Calculated properties

r2SCAN predicts that β1-ThK2F6 has a single-crystal elastic constant C11 of 73.6 GPa, a single-crystal elastic constant C12 of 37.8 GPa, a single-crystal elastic constant C13 of 24.9 GPa, a single-crystal elastic constant C33 of 136 GPa and a single-crystal elastic constant C44 of 17.6 GPa.

r2SCAN predicts that ordered CaZr$_{0.5}$Ti$_{0.5}$SiO$_{5}$ (P$\bar{1}$, no. 2) (calculated at 600 K) has a κ$_{L}$ along a of 2.2 W/(m·K), a lattice thermal conductivity κ$_{l}$ in the b direction of 2.3 W/(m·K) and a κ$_{lat}$ (c axis) of 2.1 W/(m·K).

r2SCAN+U predicts that CaV(CO$_{3}$)$_{2}$ (R$\bar{3}$, no. 148) has a √⟨u²⟩ per Cartesian component for Ca at 298 K of 0.088 Å, a √⟨u²⟩ per Cartesian component for V at 298 K of 0.075 Å, a √⟨u²⟩ per Cartesian component for C at 298 K of 0.081 Å and a √⟨u²⟩ per Cartesian component for O at 298 K of 0.099 Å.

r2SCAN predicts that Y$_{3}$RhO$_{6}$ (R$\bar{3}$, no. 148) has a highest polar longitudinal optical phonon frequency of 644 cm-1.